Simulation summary

## Ta2Cr3Al in R-3m
DFT (r2SCAN) results
intensity reflection coefficient at 450 nm: 58 %
intensity reflection coefficient at 550 nm: 60 %
intensity reflection coefficient at 633 nm: 60 %
intensity reflection coefficient at 650 nm: 60 %

## BaScPd2Ga2 in P-3m1
DFT (r2SCAN) results
intensity reflection coefficient at 450 nm: 47 %
intensity reflection coefficient at 550 nm: 45 %
intensity reflection coefficient at 633 nm: 60 %
intensity reflection coefficient at 650 nm: 61 %

## Zr6AuBi in Pm-3, No. 200
DFT (r2SCAN) results
intensity reflection coefficient at 450 nm: 57 %
intensity reflection coefficient at 550 nm: 60 %
intensity reflection coefficient at 633 nm: 71 %
intensity reflection coefficient at 650 nm: 72 %

## Sr2Cu4GeSb3 in P-4m2
DFT (r2SCAN) results
intensity reflection coefficient at 450 nm: 41 %
intensity reflection coefficient at 550 nm: 36 %
intensity reflection coefficient at 633 nm: 37 %
intensity reflection coefficient at 650 nm: 39 %

## BaCuZnGe2 in I-4m2, No. 119
DFT (r2SCAN) results
intensity reflection coefficient at 450 nm: 50 %
intensity reflection coefficient at 550 nm: 48 %
intensity reflection coefficient at 633 nm: 47 %
intensity reflection coefficient at 650 nm: 47 %

## Sr3Cu3Zn2 in Cmcm, No. 63
DFT (r2SCAN) results
intensity reflection coefficient at 450 nm: 57 %
intensity reflection coefficient at 550 nm: 66 %
intensity reflection coefficient at 633 nm: 68 %
intensity reflection coefficient at 650 nm: 69 %

## Mn6FeRu in Cmmm, No. 65
DFT (r2SCAN) results
intensity reflection coefficient at 450 nm: 56 %
intensity reflection coefficient at 550 nm: 59 %
intensity reflection coefficient at 633 nm: 56 %
intensity reflection coefficient at 650 nm: 56 %

## Sn4Te2SeS in P2/m, No. 10
r2SCAN+rVV10 results
intensity reflection coefficient at 450 nm: 68 %
intensity reflection coefficient at 550 nm: 68 %
intensity reflection coefficient at 633 nm: 70 %
intensity reflection coefficient at 650 nm: 69 %

## WMoRh2 in Pmm2
DFT (r2SCAN) results
intensity reflection coefficient at 450 nm: 62 %
intensity reflection coefficient at 550 nm: 59 %
intensity reflection coefficient at 633 nm: 56 %
intensity reflection coefficient at 650 nm: 56 %

## Zr5As3S in P63/mcm, No. 193
DFT (r2SCAN) results
intensity reflection coefficient at 450 nm: 43 %
intensity reflection coefficient at 550 nm: 61 %
intensity reflection coefficient at 633 nm: 63 %
intensity reflection coefficient at 650 nm: 64 %

## PdAg6Au2 in C2/m
DFT (r2SCAN) results
intensity reflection coefficient at 450 nm: 59 %
intensity reflection coefficient at 550 nm: 69 %
intensity reflection coefficient at 633 nm: 76 %
intensity reflection coefficient at 650 nm: 78 %

## Hf3Ir5B2 in P4/mbm, No. 127
DFT (r2SCAN) results
intensity reflection coefficient at 450 nm: 50 %
intensity reflection coefficient at 550 nm: 45 %
intensity reflection coefficient at 633 nm: 50 %
intensity reflection coefficient at 650 nm: 52 %

## CaLaRh5As2 in P4/mmm, No. 123
DFT (r2SCAN) results
intensity reflection coefficient at 450 nm: 47 %
intensity reflection coefficient at 550 nm: 56 %
intensity reflection coefficient at 633 nm: 61 %
intensity reflection coefficient at 650 nm: 61 %

## Ir5Pt in P4/mmm, No. 123
DFT (r2SCAN) results
intensity reflection coefficient at 450 nm: 75 %
intensity reflection coefficient at 550 nm: 74 %
intensity reflection coefficient at 633 nm: 76 %
intensity reflection coefficient at 650 nm: 77 %

## Fe2Ni9Ga in P4/mmm
DFT (r2SCAN) results
intensity reflection coefficient at 450 nm: 64 %
intensity reflection coefficient at 550 nm: 69 %
intensity reflection coefficient at 633 nm: 70 %
intensity reflection coefficient at 650 nm: 70 %

## ZrCoRhIn in F-43m
DFT (r2SCAN) results
intensity reflection coefficient at 450 nm: 48 %
intensity reflection coefficient at 550 nm: 50 %
intensity reflection coefficient at 633 nm: 46 %
intensity reflection coefficient at 650 nm: 46 %

## AgTe2Se in R3m, No. 160
r2SCAN+rVV10 results
intensity reflection coefficient at 450 nm: 84 %
intensity reflection coefficient at 550 nm: 84 %
intensity reflection coefficient at 633 nm: 83 %
intensity reflection coefficient at 650 nm: 83 %

## Ta2Rh9Zn in P4/mmm
DFT (r2SCAN) results
intensity reflection coefficient at 450 nm: 59 %
intensity reflection coefficient at 550 nm: 62 %
intensity reflection coefficient at 633 nm: 62 %
intensity reflection coefficient at 650 nm: 61 %

## CaZn2Al4 in Cmmm
DFT (r2SCAN) results
intensity reflection coefficient at 450 nm: 73 %
intensity reflection coefficient at 550 nm: 71 %
intensity reflection coefficient at 633 nm: 70 %
intensity reflection coefficient at 650 nm: 71 %

## Ba2InSi in Amm2, No. 38
DFT (r2SCAN) results
intensity reflection coefficient at 450 nm: 46 %
intensity reflection coefficient at 550 nm: 42 %
intensity reflection coefficient at 633 nm: 42 %
intensity reflection coefficient at 650 nm: 41 %

## Y4Sn3 in I-43d
DFT (r2SCAN) results
intensity reflection coefficient at 450 nm: 40 %
intensity reflection coefficient at 550 nm: 46 %
intensity reflection coefficient at 633 nm: 48 %
intensity reflection coefficient at 650 nm: 48 %

## PtSn4 in P4/nbm, No. 125
DFT (r2SCAN) results
intensity reflection coefficient at 450 nm: 67 %
intensity reflection coefficient at 550 nm: 70 %
intensity reflection coefficient at 633 nm: 70 %
intensity reflection coefficient at 650 nm: 70 %

## YRh5P2 in Immm, No. 71
DFT (r2SCAN) results
intensity reflection coefficient at 450 nm: 56 %
intensity reflection coefficient at 550 nm: 53 %
intensity reflection coefficient at 633 nm: 58 %
intensity reflection coefficient at 650 nm: 59 %

## Rh2InAl in P4/mmm, No. 123
DFT (r2SCAN) results
intensity reflection coefficient at 450 nm: 47 %
intensity reflection coefficient at 550 nm: 48 %
intensity reflection coefficient at 633 nm: 51 %
intensity reflection coefficient at 650 nm: 52 %